First-principles data

formula & space group & case & theory & remark & result \\
\hline
GaN & - & nearest-neighbor Be$_{\mathrm{Ga}}$–Ca$_{\mathrm{Ga}}$ pair, charge -1, spin 1/2, about C1 symmetry, nucleus: Ga with 4 N at 1.94 to 1.96 Å, 4.46 Å from the atom with the most spin & HSE & the isotropic part lacks core polarization & principal ⁶⁹Ga hyperfine value (smallest in size) 15.1 MHz; principal ⁶⁹Ga hyperfine value (middle in size) 15.2 MHz; principal ⁶⁹Ga hyperfine value (largest in size) 35.7 MHz \\
cubic OsAl & Pm$\bar{3}$m & vacancy-assisted Co migration, substituting for Al, as a complex with a vacant Al site & PBEsol on r2SCAN geometries & not checked against measurements; in the lowest pair an atom of Os has filled the Al vacancy and left its own site empty & solute-vacancy binding energy (positive if they attract) 0.33 eV \\
Si self-diffusion along the Σ9 (114)[1-10] symmetric tilt grain boundary in diamond-cubic Si & - & defect charge 0 & GGA-PBEsol & not checked against measurements & migration barrier of the Si vacancy (along [1-10]) 1.01 eV; migration barrier of the Si vacancy (along [22-1]) 1.76 eV; migration barrier of the Si self-interstitial (along [1-10]) 0.27 eV \\
clean IrO$_{2}$(110) surface & - & etch step SF6(g) → 3 F (each on 1 Ir) + SF3 (on 1 O) (SF6 breaking its S-F bond), in-plane supercell area: 1.20 nm2 & rev-vdW-DF2//r2SCAN+rVV10 & not checked against measurements; a structure isn't fully relaxed & activation barrier (from the adsorbed state) 0.00 eV; transition-state energy (relative to the separated reactants) -0.39 eV; overall barrier (largest rise from any state to a later one) 0.00 eV \\
Ti$_{3}$AlC(001)/monoclinic HfO$_{2}$(001)/Ti$_{3}$AlC(001) & - & O atom (bonded to 1 Ti at 1.99 Å and 2 Hf at 2.00 to 2.21 Å; 3.2 Å from the defect's centre; 1.9 Å into the monoclinic HfO2(001) from the electrode's outer plane) at C on O's site (1.5 Å outside the electrode's outer plane) in a stack & LAK ΔSCF on r2SCAN geometries & atoms' shifts narrowly missed their lab check; one small model of the interface; atoms move off their sites; the stack's own moments are left out; the shift's zero is unsure by a few tenths of an eV & core-level O 1s binding-energy shift (relative to the mean line 3 to 5.5 Å from the metal in the monoclinic HfO2(001) without the defect) -1.16 eV \\
Ge vacancy near the HfO$_{2}$/Ge(001) interface & - & in Ge, 7.5 Å from interface 1 (upper Ge(001) face in contact with HfO$_{2}$), site coordinated by 4 Ge & r²SCAN & one site in one model; a nearby site is lower; a lower state of another sort isn't counted; not converged with the cell's size; the same calculation in HSE06 missed its lab check & effective correlation energy U (charge -1) 0.05 eV \\
monoclinic HfO2 & P21/c & Sc on Hf's site next to interstitial H, charge -1, spin 1/2, about C1 symmetry, nucleus: Hf with 7 O at 2.04 to 2.26 Å, 5.79 Å from the atom with the most spin & r2SCAN on HSE06 geometries & this charge is never the stable one & net spin on the atom (in its Voronoi cell) 0.013 electrons \\
unpassivated diamond (100) 2×1 with symmetric dimers & - & Cl atom (bonded to Mo) of intact adsorbed MoO2Cl2, surface concentration Γ = 0.99 nm⁻² & r2SCAN on r2SCAN+rVV10 geometries & partly dissociated, with a bond stretched by over 18% & Bader charge of Cl (ground state) -0.54 e; Bader charge of Cl (with the core hole, counting its charge) 0.09 e; adsorbate's gain of Bader electrons with the core hole (which overstates the charge transfer) 0.36 \\
HCO adsorbed on a (10$\bar{1}$5) ruthenium surface already carrying 1.8 acetylacetonate groups per square nanometer & - & 1.69 nm² cell, acac: acetylacetonate & rev-vdW-DF2 & this method missed its lab check on clean surfaces; the clean surface's cell may differ in width & change in adsorption energy from the clean surface (positive if weaker) -0.09 eV \\
single Pd atom adsorbed at an A-type, square-microfaceted step of Rh(111) & - & - & transition-state theory on RPBE with PBEsol's prefactor & the same calculation in r2SCAN+rVV10 missed its lab check on barriers & rate per path of hopping along the step's foot (25 °C) 170000 s⁻¹; rate per path of hopping along the step's foot (100 °C) 5.2e+06 s⁻¹; rate per path of hopping along the step's foot (250 °C) 2.5e+08 s⁻¹; rate per path of hopping along the step's foot (400 °C) 2.2e+09 s⁻¹ \\
pristine AlN(10$\bar{1}$0) & - & ordered monolayer of C6H6O (R-OH → RO* + H*, R = phenyl, H* on a surface anion), areal density 2.59 nm⁻², 2-molecule supercell & BEEF-vdW on rev-vdW-DF2 geometries & not checked against measurements & reaction energy per molecule (from the uncoated surface and the gas, negative if favourable) -3.52 eV \\
the reaction Si2H6* → SiH3SiH2* + H* on Si-terminated CoSi2(111) precovered with 2.7 (Cp) per nm² & - & 1.49 nm² cell & RPBE//rev-vdW-DF2 & the barrier may be far too high, as the path may not begin at the reactant's lowest pose; the layer rearranges into a higher form than its reference, and a lower one may exist; the search may have missed a lower arrangement of the layer; DFT didn't follow the whole path & energy of the transition state relative to the gas-phase reactant 0.93 eV \\
Al-doped polar orthorhombic Hf$_{0.75}$Zr$_{0.25}$O$_{2}$ (Pca2₁) with Al on 6.25% of cation sites and charge-compensating vacancies on 1.56% of O sites & - & zero stress, one Hf$_{23}$Zr$_{7}$Al$_{2}$O$_{63}$ special quasirandom structure (SQS) & r2SCAN+rVV10 & - & effective coordination number of O 3.3; mean bond length of O 2.109 Å \\
bare Pd(111) & - & Mo atom (bonded to 6 C, and to Pd of the surface) of intact adsorbed Mo(CO)6, coverage 0.95 per nm² & RPBE ΔSCF on r2SCAN+rVV10 geometries & its lab check passed, but had no case like this; its calibration, in a metal, may not carry over; at best metastable, as a reacted form is lower; less sure for a transition metal in a compound & core-level Mo 3d5/2 binding energy (from the Fermi level, calibrated to one measured line) 227.83 eV \\
rutile SnO$_{2}$ & P4$_{2}$/mnm & point defect Os$_{\mathrm{Sn}}$, net spin moment: 0 μB for charge +2, 1 μB for charge +1, metastable defect configuration for charge +1 & HISS & a lower electronic state was found; such barriers missed their lab check, and real ones can be far lower & classical capture barrier from the configuration-coordinate curves (electron capture at charge +2) 0.67 eV; Marcus capture barrier (electron capture at charge +2) 0.72 eV; classical capture barrier from the configuration-coordinate curves (hole capture at charge +1) 0.07 eV; Marcus capture barrier (hole capture at charge +1) 0.06 eV \\
2H-WS2 & P63/mmc & N on S's site next to interstitial H, 2H polytype, at the measured lattice, charge 0, C3v symmetry, atom: the defect's N, with 1 H and 3 W as neighbours & r²SCAN & - & on-site force constant (stiffest axis, with all other atoms held) 60.4 eV/Å²; on-site force constant (middle axis, with all other atoms held) 18.0 eV/Å²; on-site force constant (softest axis, with all other atoms held) 17.8 eV/Å² \\
rhombohedral ZnInGaO$_{4}$ & R3m & point defect N$_{\mathrm{O}}$, ordered crystal model, O site in a 3 Ga/1 Zn coordination shell, defect charge q = -1, N$_{def}$ = 1×10^20 cm^-3, phonon-electron scattering omitted & r2SCAN + T-matrix and Boltzmann transport & this method missed its lab check on dopants that give free carriers; the real, disordered material conducts heat much less well & mean phonon-defect scattering rate from the mass change alone (1.5 THz) 0.00040 ns⁻¹ \\
amorphous 3:2:1 indium-gallium-zinc oxide & - & Ga atom (bonded to 4 O; 3.53 Å from the defect) at an O vacancy (charge +2; the missing O was bonded to 1 In, 2 Ga and 1 Zn; nearest metals In at 2.3 Å, Ga at 2.3 Å, Ga at 2.4 Å, Zn at 2.9 Å and Ga at 3.0 Å) & LAK on r2SCAN geometries & such values missed their lab check; a learned potential made the glass & quadrupole coupling C_Q of ⁷¹Ga 11.8 MHz \\
clean GaAs(110) with its in-plane lattice constants changed by −3.0% & - & neutral Al atom on Ga's site, 1.27 nm² simulation cell & HSE06-D3(BJ)//r2SCAN+rVV10 & r2SCAN+rVV10 missed its lab check & segregation energy from the sixth atomic layer to the top atomic layer (negative if favourable) 0.21 eV; segregation energy from the sixth atomic layer to the second atomic layer (negative if favourable) -0.03 eV; segregation energy from the sixth atomic layer to the third atomic layer (negative if favourable) 0.00 eV; segregation energy from the sixth atomic layer to the fourth atomic layer (negative if favourable) 0.00 eV \\
orthorhombic Mo$_{2}$C & Pbcn & vacancy-assisted Mn migration, Mo-site substitution plus Mo vacancy, a < c < b cell convention & optB86b-vdW on r2SCAN geometries & not checked against measurements; a lower path may be missing; activation energies built on it missed their lab check & migration barrier (along [100]) 2.65 eV; upper bound on the migration barrier (within the (010) plane) 2.75 eV; upper bound on the migration barrier (in all three dimensions) 2.75 eV; top of the highest hop in which the guest moves (above the lowest guest-vacancy pair) 1.97 eV \\
the reaction HN(CH3)2* → N(CH3)2* + H* on Al-terminated γ-TiAl(110) precovered with 8.8 C per nm² & - & 1.37 nm² cell & rev-vdW-DF2 & this method missed its lab check on clean surfaces' barriers; the surface itself rearranges; the layer rearranges into a lower form than its reference; the layer has a lower arrangement that the search missed; counts from the reactant's rearranged layer; may include a further rebuilding of the surface; the layer is metastable & activation barrier from the adsorbed reactant 0.43 eV \\
zircon-type ZrSiO$_{4}$ & - & point defect Ru$_{\mathrm{i}}$ & r2SCAN with HSE06 band edges & a lower state may be missing; less sure for a partly filled d or f shell; a charge may not be stable; the host's gap may be too narrow & transition level above valence band (+2/+1) 3.96 eV; transition level below conduction band (+2/+1) 2.49 eV; transition level above valence band (+1/0) 4.08 eV; transition level below conduction band (+1/0) 2.37 eV \\
amorphous Ga-Zn mixed oxide with a molar Ga-to-Zn ratio of 1:2 & - & O atom (bonded to 3 Ga; 3.48 Å from the defect) at interstitial H (charge -1; as a hydroxyl; nearest metals Zn at 2.4 Å, Zn at 2.4 Å, Zn at 2.4 Å, Zn at 2.7 Å and Ga at 2.9 Å) & HSE06 on r2SCAN geometries & such values missed their lab check; a learned potential made the glass; it may ionize in a larger cell; metals trap two of the electrons, and in HSE06 such forms are almost never as stable as charge +1; includes a lasting rearrangement of the glass & quadrupole coupling C_Q of ¹⁷O 5.02 MHz \\
CH$_{3}$CH$_{2}$CH$_{3}$ surface species on a NiAl(100) slab with aluminum termination & - & - & RPBE//rev-vdW-DF2 & the same calculation in rev-vdW-DF2 missed its lab check & adsorption energy (negative if bound) 0.14 eV; formation energy (against CH4(g) and H2(g)) 1.74 eV \\
nickel interstitial in amorphous ZrSiO$_{4}$ & - & charge q = +1, E$_{F}$ − E$_{VBM}$ = E$_{g}$/2, mean of the per-cell minimum-energy sites & DD-PBE0 on r2SCAN geometries & not checked against measurements; a learned potential made the glass & solution energy (against a free Ni atom) -3.55 eV \\
model structure 2 for the SiO$_{2}$-on-Si(001) system & - & O atom (bonded to 2 Si at 1.60 to 1.63 Å with an angle of 137°; 2.6 Å from the defect's centre; 1.5 Å into the amorphous SiO2 from the interface) at interstitial H (charge +1; 0.3 Å into the Si from the interface) in a stack & r2SCAN ΔSCF on HSE06 geometries & atoms' shifts narrowly missed their lab check; one small model of the interface & core-level O 1s binding-energy shift (relative to the mean line inside the amorphous SiO2 without the defect) 0.14 eV \\
amorphous In-Ga oxide (In:Ga = 1:2) & - & O atom (bonded to 1 In and 2 Ga; 2.69 Å from the defect) at interstitial H (charge -1; as H on metal; nearest metals In at 1.8 Å, Ga at 1.9 Å, Ga at 2.6 Å, In at 2.7 Å and Ga at 3.2 Å) & r²SCAN & such values missed their lab check; a learned potential made the glass; usually not the lowest form at this charge & quadrupole coupling C_Q of ¹⁷O 5.28 MHz; field-gradient asymmetry η 0.39 \\
a regular Al-O bond near the interface of amorphous Al2O3 on SnO(001) & - & 0.4 Å into the amorphous Al2O3 from interface 1, total charge 0, reaction: Al-O + HF → Al-F + H-O & HSE06+D3(BJ) & one path at one site in one model; the bonds that change differ from those named; an end point may not be fully relaxed; may include a change elsewhere in the stack; more than one step, with one saddle converged; the path dips below its start; HSE06 and r2SCAN have different tops; not checked against measurements & forward barrier 0.11 eV \\
Cl_O in a-Ga$_{2}$O$_{3}$ & - & at the oxygen site whose three bonds to gallium measured 1.79, 1.86 and 1.98 Å before defect formation & HSE & a learned potential made the glass; not checked against measurements; one site in one model; one of its charges may have a lower form; the ion has left its site, so it's more like an interstitial near a neutral vacancy; includes a lasting rearrangement of the glass & transition level below conduction band (+1/-1) 0.30 eV \\
ring-opening step cyclo[C(O)CCHCH$_{2}$CHCCH$_{2}$CH$_{2}$]* -> CCHCH$_{2}$CHCCH$_{2}$CH$_{2}$CO* on the Pt(111) surface & - & - & rev-vdW-DF2 & - & C-C distance in the transition state (breaking bond) 1.95 Å; magnitude of the transition state's imaginary frequency (rigid slab) 499 cm-1; net Bader charge on the adsorbate in the transition state -0.29 e; zero-point correction to the forward barrier -0.06 eV \\
a Si dangling bond (backed by two O and one Si) with added SH near the interface of SiO2 on Si0.75Ge0.25(110) strained to Si & - & 1.4 Å into the amorphous SiO2 from interface 1 & r²SCAN & one site in one model; the site was built around H, so may be tight; a lower structure may be missing; its depth differs with its charge; not checked against measurements & binding energy (positive if bound) relative to a free SH radical (charge 0 before and after) 3.12 eV; binding energy (positive if bound) relative to a free SH radical (Fermi level at the VBM of Si0.75Ge0.25) 3.07 eV; binding energy (positive if bound) relative to a free SH radical (Fermi level at mid-gap of Si0.75Ge0.25) 3.12 eV; binding energy (positive if bound) relative to a free SH radical (Fermi level at the CBM of Si0.75Ge0.25) 3.12 eV \\
amorphous In-Ga-Zn oxide (In:Ga:Zn = 1:1:2) & - & O atom (bonded to 2 Ga and 1 Zn; 2.70 Å from the defect) at an O vacancy holding one H (charge -1; as H on metal; the missing O was bonded to 2 Ga and 1 Zn; nearest metals Ga at 1.5 Å, Ga at 1.7 Å, Zn at 2.1 Å, Zn at 3.2 Å and Zn at 3.4 Å) & r²SCAN & not checked against measurements; a learned potential made the glass; metals trap two of the electrons, and in HSE06 such forms are almost never as stable as charge +1; without the cell's charged background, about 0.2 eV higher per unit of positive charge; with the core hole its sign may differ & initial-state O 1s binding-energy shift (relative to its element's mean in the defect-free film) 0.19 eV; initial-state O 1s binding-energy shift (relative to the same atom without the defect) -0.22 eV \\